DFT results

| Formula | Space group | System | Functional | Remark | Result |
|---|---|---|---|---|---|
| amorphous Ga-Zn mixed oxide with a molar Ga-to-Zn ratio of 5:1 | - | H atom (neighbours Ga at 1.67 Å (which has 3 O), Ga at 1.88 Å (3 O); nearest O at 2.71 and 2.72 Å) at an O vacancy holding one H (charge 0; as H on metal; the missing O was bonded to 3 Ga; nearest metals Ga at 1.8 Å, Ga at 1.9 Å, Ga at 2.8 Å, Ga at 2.9 Å and Zn at 3.4 Å) | LAK on r2SCAN geometries | not checked against measurements; a learned potential made the glass; the structure isn't a minimum in HSE06; this form is never the stable one in HSE06 | isotropic hyperfine coupling a_iso(¹H) 74 MHz; ¹H hyperfine interaction along the principal axis of weakest coupling 66.0 MHz; intermediate-magnitude principal value of the ¹H hyperfine tensor 66.0 MHz; largest-magnitude principal value of the ¹H hyperfine tensor 90.0 MHz |
| layered hexagonal (held flat) Ga0.75Sc0.25N with B on 12.5% of the cation sites | - | stress-free, one quasi-random Ga30Sc12B6N48 cell | PBEsol | not checked against measurements | energy above the wurtzite phase 223.0 meV per formula unit |
| [Pd(C2H4NO2)(H2O)2]+ in water | - | square planar, singlet, ligand bound by 1 amine N and 1 carboxyl O; ligand, in any protonation state: glycinate | B3LYP-D4/C-PCM with no outer waters | a structure keeps a stray imaginary mode | O–H bond length for the most positively charged H 0.974 Å; E_ZPE 320.6 kJ/mol; ligancy of Pd 4 |
| the reaction CH2CCH* → CHCCH* + H* on Mo(110) | - | - | harmonic transition-state theory on optB88-vdW//rev-vdW-DF2 | the same calculation in rev-vdW-DF2 missed its lab check on barriers | log10 k_fwd (s⁻¹) at 200 °C 5.9; log10 k_fwd (s⁻¹) at 300 °C 7.1; log10 k_fwd (s⁻¹) at 400 °C 8.0; lg(k_rev/s⁻¹) at 300 °C, site-normalised, unit coverages 4.0 |
| elementary step CHC(O)O* + * → CO2* + CH* on Rh(111) | - | - | rev-vdW-DF2 | - | breaking C–C bond length in the transition state 1.77 Å; ν‡ (magnitude of the imaginary frequency, fixed slab) 436 1/cm; q_ads(TS), net Bader charge -0.73 e; E_ZPE(TS) − E_ZPE(IS) -0.07 eV |
| WSe2 (2H polytype, P63/mmc) containing 5.0×10²⁰ P atoms per cm³ on 1.56% of its Se lattice sites | - | bulk layered structure, periodically repeated neutral impurities, r2SCAN+rVV10 lattice of the pure host, spin-orbit coupling not included | r2SCAN on r2SCAN+rVV10 geometries | not checked against measurements | v_doped/v_undoped (band velocity at the Fermi surface, supercell folding corrected) 0.90; spectral weight of the unfolded band at the Fermi surface 72 %; fraction of the band's weight on phosphorus at the Fermi surface 5.7 %; fraction of the band on the replaced host atom prior to doping, at the Fermi surface 0.4 % |
| low-density non-crystalline InGaZnO4 (mass density 5.24 g/cm³) | - | O atom (bonded to 2 In and 1 Ga; 2.81 Å from the defect) at interstitial H (charge -1; as H on metal; nearest metals In at 1.8 Å, Zn at 2.7 Å, Zn at 2.7 Å, Ga at 2.9 Å and Ga at 3.3 Å) | r2SCAN | not checked against measurements; a learned potential made the glass; usually not the lowest form at this charge; without the cell's charged background, about 0.2 eV higher per unit of positive charge; with the core hole its sign may differ | initial-state ΔBE(O 1s) vs. the O mean in the defect-free film -0.07 eV; initial-state O 1s core-level shift (CLS) from the same atom's binding energy in the pristine structure -0.60 eV |
| carbon-doped ZrO2, antipolar orthorhombic phase (Pbca), dopant concentration 6.25% of cation sites | - | relaxed lattice parameters and positions (zero stress), one Zr30C2O64 SQS, no configurational averaging | HSE06 on r2SCAN+rVV10 geometries | not checked against measurements | highest occupied level relative to that of the polar Pca2_1 phase, aligned at the anions -0.09 eV; CBM relative to the polar Pca21 phase's CBM, anion-aligned -0.16 eV |
| a free-standing (011) film of 6 cation layers cut from polar orthorhombic (Pca21) Hf0.5Zr0.5O2 | - | polar axis c, Hf and Zr in alternate planes, bare | r2SCAN+rVV10 | not checked against measurements; it may have no barrier to the lower form; only metastable | polar displacement at the film centre normalised to bulk, projected on the bulk polarisation direction 57 %; magnitude of the in-plane relative cation–anion displacement in the middle of the slab 0.187 Å; mid-slab polar offset of cations from anions in the direction of the positive surface 0.044 Å |
| Ru(0001)-(2×2) with 0.25 ML of O in hcp sites | - | O atom (in C8H10O2Ru; bonded to C, and to Ru of the surface; one of 2 alike) of the adsorbed product of the step Ru(dmbd)(CO)3 → Ru(dmbd)(CO)2* + CO* (dmbd = 2,3-dimethylbutadiene), surface coverage 0.99 nm⁻² | r2SCAN ΔSCF on r2SCAN+rVV10 geometries | its lab check passed, but had no case like this; the product may have lower forms | O 1s binding energy (referenced to the Fermi level, calibrated to one measured line) 531.02 eV |
| gaseous B(NMe2) | - | name: (dimethylamido)boron | ωB97M-V//ωB97X-D3(BJ) | - | vertical ionization potential 8.56 eV |
| the gas-phase protolysis SiH3N(CH3)2 + HCOOH → SiH3OCHO + HN(CH3)2 | - | - | PW6B95-D3(BJ)//ωB97X-D3(BJ) | the same calculation in ωB97M-V missed its lab check on activation energies | activation enthalpy at 298 K relative to the separated reactants on the singlet surface -23.7 kJ/mol |
| gaseous Al(N(CH3)2)2Br | - | - | PBE0-D3(BJ) | - | magnitude of the electric dipole moment, μ 2.15 D; energy of the highest occupied molecular orbital (HOMO) -6.24 eV; computed HOMO–LUMO separation 5.72 eV; E_ZPE 436.8 kJ/mol; standard entropy S° at 298 K 451 J/(mol K) |
| Mg-for-Al substitution at the (10-10) 180° domain wall of wurtzite-structure AlN | - | IDB*-type inversion domain wall (zigzag), defect in the -1 charge state, areal defect density 1/93 Å⁻², flat-wall migration | HSE06 on r2SCAN+rVV10 geometries | not checked against measurements | domain-wall motion barrier without the defect, for the same wall area 3.071 eV |
| Cu self-diffusion along the coincidence interface of Cu(111) with bcc Ta(110) | - | commensurate 14:10 supercell, rotated 10.2°, with Ta strained 3.1%/-2.7% | RPBE | the same calculation in r2SCAN missed its lab check; an idealized interface | v_Cu migration energy, [-101] direction 0.50 eV; v_Cu migration energy, [1-21] direction 0.50 eV; Em^SIA along [-101] for Cu 0.70 eV; Em^SIA along [1-21] for Cu 0.70 eV |
| N dangling bond bonded to two Si, close to the interface of Si4O5N2 on (001) Si | - | 3.7 Å into the amorphous Si4O5N2 from interface 2, total charge +1, reaction: N-H + H on an anion → bare N + H2 | r2SCAN | one path at one site in one model; only H's modes are counted; not checked against measurements | ZPE correction to the forward barrier (H) -0.338 eV; ZPE(TS) − ZPE(initial state), D isotope -0.239 eV; zero-point energy correction to the reverse barrier for hydrogen -0.058 eV; ZPE(transition state) − ZPE(final state) for deuterium -0.041 eV; ZPE correction to the reaction energy (H) -0.279 eV; zero-point energy correction to the reaction energy, with deuterium -0.198 eV |
| alpha-quartz SiO2 | - | pair made of a F substitutional on O and H at an interstitial site, most stable configuration of each charge state | r2SCAN | not checked against measurements | P_min (q = 0), lowest principal value of the elastic dipole tensor Pij (P > 0 for expansion) 3.1 eV; median of the three elastic dipole tensor eigenvalues for the defect with charge 0 (positive when the crystal tends to expand) 6.2 eV; highest principal component of the elastic dipole tensor, P_max (charge state 0, positive for expansion of the host) 9.1 eV |
| diamond cubic Si | Fd-3m | pair made of As at a substitutional site and F at an interstitial site, charge +1, spin 1/2, about Cs symmetry, nucleus: Si with 3 Si at 2.34 to 2.35 Å and 1 As at 2.39 Å, 3.44 Å from the atom with the most spin | r2SCAN on HSE06 geometries | this charge is never the stable one; probably depends on the cell's size | Voronoi atomic spin population ρ 0.019 electrons |
| clean Al(111) | - | C atom (in C8H10O2Ru; bonded to O and Ru; one of 2 alike) of the adsorbed product of the step Ru(dmbd)(CO)3 → Ru(dmbd)(CO)2* + CO* (dmbd = 2,3-dimethylbutadiene), surface coverage 0.91 nm⁻² | r2SCAN ΔSCF on r2SCAN+rVV10 geometries | its lab check passed, but had no case like this; the product may have lower forms | C 1s binding energy (referenced to the Fermi level, calibrated to one measured line) 286.64 eV |
| (0001)-oriented wurtzite-phase ZnO, surface-hydroxylated to 5.6 bridging OH groups/nm² | - | C atom (in C2H5S; bonded to 2 H, C and S) of reacted EtSH (split into C2H5S (on Zn) and H (on O)), surface coverage 0.92 nm⁻² | r2SCAN+rVV10 | the slab has an unscreened polarization field; other products may be lower | d_C-H 1.09 Å; length of the C–C bond 1.52 Å; d_C-S 1.83 Å; z coordinate relative to the highest non-hydrogen atom of the slab without adsorbate 2.2 Å |
| short-circuited TaN(111)/wz-Ga0.67Sc0.33N(0001)/TaN(111) heterostructure with each electrode terminated by its Ta plane | - | single-domain film 8 cation planes thick, less abundant cation ordered in zigzag chains, TaN in the rock-salt structure strained to match the film | LDA on r2SCAN+rVV10 geometries | the same calculation in HSE06 missed its lab check; the electrode is strained by up to 6.5%; an interface reacted | electron injection barrier at the electrode from which the polarization points away 1.58 eV; Schottky barrier for electrons ΦBn (P toward the contact) 0.89 eV; Schottky barrier for holes ΦBp (P away from the contact) 1.46 eV; p-type Schottky barrier with polarisation pointing towards the interface 2.15 eV |
| aqueous reaction HF + H8F2O5Si5 (SMILES F[Si]1(F)O[SiH2]O[SiH2]O[SiH2]O[SiH2]O1) → SiF3(OSiH2OSiH2OSiH2OSiH2OH) | - | 1 M undissociated species in pure water, implicit solvent only | LC-ωPBE-D3(BJ)/SMD//B3LYP-D4 | checked against only a few measurements; the continuum hydrates HF too weakly | Gibbs free energy of reaction at 25 °C 8.1 kJ/mol |
| polar orthorhombic (Pca21) HfO2 with Ti on 6.25% of the cation sites | - | film constrained in plane to the (111) net of the polar phase, biaxially strained by 0%, own lowest-energy orientation, alloy modeled by one Hf30Ti2O64 SQS | LDA | not checked against measurements | smallest of the three pseudocubic lattice parameters 4.955 Å; second-longest pseudocubic lattice parameter 4.979 Å; longest pseudocubic axis 5.172 Å |
| the gas-phase dissociative ionization e⁻ + Ca(OH)2 → Ca(OH) + OH⁺ + 2 e⁻ | - | - | r2SCAN-D4//ωB97X-D3(BJ) | not checked against measurements | Eth (thermochemical, 0 K) 17.53 eV |